Simulation summary

Within HSE06 on r2SCAN geometries, a Ga atom (neighbours O at 1.84, 1.85, 1.88 and 1.95 Å; nearest metal Zn at 2.81 Å; 2.1 Å from the defect) at an O vacancy holding one H (charge 0; as H on metal; the missing O was bonded to 3 Ga; nearest metals Ga at 1.7 Å, Ga at 1.9 Å, Ga at 2.1 Å, Zn at 2.6 Å and Zn at 3.4 Å) in amorphous Ga-Zn oxide (Ga:Zn = 1:2) (remark: a learned potential made the glass; it may ionize in a larger cell; this form is never the stable one in HSE06) is found to have a N_s↑ − N_s↓ in the atom's PAW sphere of 0.011 electrons, a p-orbital spin population in the atom's PAW sphere of 0.017 electrons and an on-site d spin population (PAW sphere) of 0.010 electrons. Within r2SCAN on rescaled PBEsol geometries, a freestanding 1.2 nm (110) film of CoAl [No. 221] (6 atomic layers, with 8.9 O atoms/nm² adsorbed in an ordered layer on the top face) (remark: this method missed its lab check on elements' work functions) is found to have a mean work function φ (upper and lower surfaces) of 5.40 eV. Within DFT-r2SCAN, Y4Co3Ga16 [No. 123] is found to have a unit-cell edge length a of 5.978 Å and a lattice parameter c of 11.014 Å. Within PBE0-D3(BJ), the gas-phase reaction Mg(C5Me5)2 → Mg(C5Me5) + C5Me5 (remark: not checked against measurements) is found to have a reaction enthalpy for bond cleavage at 298 K of 300.3 kJ mol⁻¹ and a ΔS(298 K, 1 bar) for the reaction of 216 J/(mol K). Within ωB97M-V/SMD//B3LYP-D4 with 12 explicit outer waters and a learned potential's vibrations, the aqueous conversion of [MoO2(C6H5O2)(OH)(H2O)] (octahedral, singlet, ligand bound by 1 phenolic O and 1 phenolic OH, protonated at coordinated phenolic O) to [MoO2(C6H5O2)(OH)(H2O)2] (octahedral, singlet, ligand bound by 1 phenolic O, protonated at phenolic O) (balanced by liquid water; ligand, in any protonation state: catecholate) (remark: not checked against measurements; unsure by about 10 kJ/mol) is found to have a standard Gibbs energy change at 25 °C of 37.0 kJ mol⁻¹. Within DFT-PBEsol, rs-MgO (16-f.u. supercell, 2 Mg replaced with Be) (one quasi-random cell, (111) film at +2% biaxial strain, space group P1, pseudocubic axes a ≤ b ≤ c) (remark: not checked against measurements; includes local shifts around the defects) is found to have a mean polar displacement Δ_Mg along a of 0.029 Å, a mean Mg polar displacement ⟨u_b⟩ of 0.029 Å, an avg. Mg polar shift ∥ c of 0.017 Å and an ionic polarization calculated from formal charges of 20.7 μC cm⁻². Within DFT-PBEsol, a 6-atom Ti cluster on monolayer h-BN (lowest form found, unreacted with the surface) (remark: the same calculation in r2SCAN+rVV10 missed its lab check) is found to have a binding energy per atom relative to isolated adatoms (positive = bound) of 2.62 eV, a detachment energy of one atom to an isolated adatom of 3.43 eV, an E_f/atom, referenced to the bulk metal of 2.08 eV, an average binding energy per atom of the supported cluster, free-atom reference (positive = bound) of 3.75 eV, an energy to split into supported clusters of 4 and 2 atoms of 4.16 eV and an energy to split into supported clusters of 3 and 3 atoms of 3.09 eV. Within r2SCAN+rVV10, single Na atom on freestanding 1H-MoS2 monolayer with two adjacent S column vacancies (four S atoms missing) (where it lands) is found to have a q_Bader(Na) of 0.89 e, a m_Hirshfeld(Na) of 0.00 Bohr magnetons, a net magnetic moment (spin) of 1 Bohr magnetons and a shortest Na–Mo interatomic distance of 3.24 Å. Within transition-state theory with Eckart tunneling on ωB97M-V//ωB97X-D3(BJ), the gas-phase protolysis MoO2Br2 + (CH3)2NNH2 → MoO2(CH3N(CH3)NH)Br + HBr (remark: this method missed its lab check on rates) is found to have a log10 of the ratio of reaction rate to collision rate at 100 °C in the high-pressure limit of -8.0, a log10 of the ratio of reaction rate to collision rate at 200 °C in the high-pressure limit of -7.7, a log10 of the ratio of reaction rate to collision rate at 300 °C in the high-pressure limit of -7.5 and a log10 of the ratio of reaction rate to collision rate at 400 °C in the high-pressure limit of -7.4. Within DFT-PBEsol, Hf2SnC MAX phase (r2SCAN structure) is found to have a mean Fermi velocity v_F of 7.36 ×10⁵ m/s. Cu(111) with adsorbed Ga2Cl6 and no other surface species or termination layer (coverage 1.14 per nm², reacted: split into Ga2Cl3 (on Cu) and 3 × Cl (on Cu), 4 Ga-Cl bonds opened) was studied in rev-vdW-DF2 (remark: the same calculation in r2SCAN+rVV10 missed its lab check; other products may be lower), where its reactive chemisorption energy, gas-phase reference (negative = exothermic) equals -3.02 eV. A Cl atom (bonded to 3 Mo of the surface) of reacted HCl (split into Cl (on Mo) and H (on Mo)) on bare Mo(110) (coverage 0.89 per nm²) was studied in PBEsol ΔSCF on r2SCAN+rVV10 geometries (remark: not checked against measurements; other products may be lower), where its ΔBE(Cl 2p3/2) vs. Cl bonded to H in HCl(g) (adsorbate-free surface work function Φ added) equals -3.20 eV.